Formula & Space group & System & Method & Remark & Result \\
\hline
Na3AlP2 & Ibam & holes & r2SCAN with spin–orbit coupling & - & Seebeck coefficient α for a doping density of 1e+18/cm³ at 600 K 756 μV/K; Seebeck coefficient α for a doping density of 1e+19/cm³ at 600 K 558 μV/K; Seebeck coefficient α for a doping density of 1e+20/cm³ at 600 K 360 μV/K; Seebeck coefficient α for a doping density of 1e+21/cm³ at 600 K 167 μV/K \\
Hg1 Te3 Zn2 & No. 9 & n-type carriers & HSE06 with spin–orbit coupling & - & (PF/τ)_max (600 K, abs(S) ≥ 100 μV/K) 3.1 ×10¹⁰ W/(m K² s) \\
Be2 N2 Sr1 & No. 140 & temp. 600 K & r2SCAN & - & frequency at which the normalised accumulated lattice thermal conductivity reaches 50% 292 cm-1; frequency at which the normalised accumulated lattice thermal conductivity reaches 90% 584 cm-1 \\
Ni1 P1 Sc1 & No. 62 & - & r2SCAN & - & E$_{f}$ -1.28 eV/atom \\
N3 Sc1 W1 & No. 161 & hole carriers & HSE06 with spin–orbit coupling & - & Seebeck coefficient α for a doping density of 1e+18/cm³ at 600 K 837 μV/K; Seebeck coefficient α for a doping density of 1e+19/cm³ at 600 K 639 μV/K; Seebeck coefficient α for a doping density of 1e+20/cm³ at 600 K 441 μV/K; Seebeck coefficient α for a doping density of 1e+21/cm³ at 600 K 244 μV/K \\
δ-Ni2Al3 & P-3m1 & Ni 2p core level, reference: NiAl, in space group 221 & r2SCAN & - & E$_{B}$ referred to the Fermi level 853.05 eV; chemical shift of the core level 0.25 eV; initial-state contribution to the core-level shift 0.13 eV; final-state part of the XPS binding energy shift 0.12 eV \\
Ag2 Cr2 S6 Sb1 & No. 12 & - & r2SCAN & - & maximum phonon frequency 394 cm-1; highest zone-center longitudinal optical phonon frequency 394 cm-1; average phonon wavenumber 212 cm-1; Debye temp. (from avg. phonon frequency) 407 K; widest gap in the phonon density of states 0 cm-1; zero-point vibrational energy 39.5 meV/atom \\
layered LiCrO$_{2}$ & - & - & r2SCAN+U & - & Δa/a (%) per 1% ΔV/V 0.27; percent change in lattice parameter c per 1% change in volume 0.47 \\
La2H5 & I41/amd & holes & r2SCAN with spin–orbit coupling & The undoped crystal's own electrons and holes change the coefficient by 10 μV/K or more up to 10²¹ per cm³ at 300 K, up to 10²¹ at 600 K and up to 10²¹ at 900 K, and the second set's often at heavier doping and lower temperature too. Those values, of which some even have their sign reversed, hang on the overlap, and on giving electrons and holes the same relaxation time. r2SCAN can close a real gap. HSE06 gives these bands no gap & Seebeck coefficient α for a doping density of 1e+18/cm³ at 300 K -6 μV/K; Seebeck coefficient α for a doping density of 1e+19/cm³ at 300 K -6 μV/K; Seebeck coefficient α for a doping density of 1e+20/cm³ at 300 K -5 μV/K; Seebeck coefficient α for a doping density of 1e+21/cm³ at 300 K -2 μV/K \\
C2 Ca1 N2 O2 & No. 161 & hole carriers & HSE06 with spin–orbit coupling & - & largest ratio of power factor to scattering time at 300 K 25 ×10¹⁰ W/(m K² s); largest ratio of power factor to scattering time at 600 K 22 ×10¹⁰ W/(m K² s); largest ratio of power factor to scattering time at 900 K 21 ×10¹⁰ W/(m K² s) \\
Hg1 Rb2 S2 & No. 57 & - & r2SCAN & - & hole Fröhlich mass 4.7 m₀; electron Fröhlich mass 0.62 m₀ \\
breyite (CaSiO$_{3}$) & - & n-type carriers & HSE06 with spin–orbit coupling & - & Seebeck coefficient α for a doping density of 1e+18/cm³ at 600 K -491 μV/K; Seebeck coefficient α for a doping density of 1e+19/cm³ at 600 K -296 μV/K; Seebeck coefficient α for a doping density of 1e+20/cm³ at 600 K -122 μV/K \\
Ag1 B1 Se2 & No. 122 & - & r2SCAN & - & E$_{hull}$ 54 meV/atom; crystal binding energy relative to isolated atoms 3.66 eV/atom; D$_{calc}$ 6.01 g/cm3 \\
Bi2 S4 Sr3 Te2 & No. 166 & - & r2SCAN+rVV10 & without LO-TO splitting & highest Γ-point phonon frequency 273 cm-1 \\
Ag2 Ga2 Se3 Te1 & No. 5 & - & r2SCAN with spin–orbit coupling & The undoped crystal's own electrons and holes change the coefficient by 10 μV/K or more up to 10¹⁸ per cm³ at 900 K, and the second set's often at heavier doping and lower temperature too. Those values hang on the gap, and on giving electrons and holes the same relaxation time. r2SCAN usually makes a gap too narrow. HSE06 gives these bands a gap of 1.29 eV & S (undoped, highest-σ direction, 600 K) -447 μV/K; S (undoped, highest-σ direction, 900 K) -338 μV/K; S (undoped, second-best conducting axis, 600 K) -491 μV/K; S (undoped, second-best conducting axis, 900 K) -343 μV/K; thermopower S at 600 K (undoped, direction of third-highest electrical conductivity) -502 μV/K; thermopower S at 900 K (undoped, direction of third-highest electrical conductivity) -343 μV/K \\
LaPt & Cmcm & - & r2SCAN & - & one-dimensional r.m.s. amplitude of vibration of lanthanum atoms at 298 K 0.100 Å; one-dimensional r.m.s. amplitude of vibration of platinum atoms at 298 K 0.106 Å \\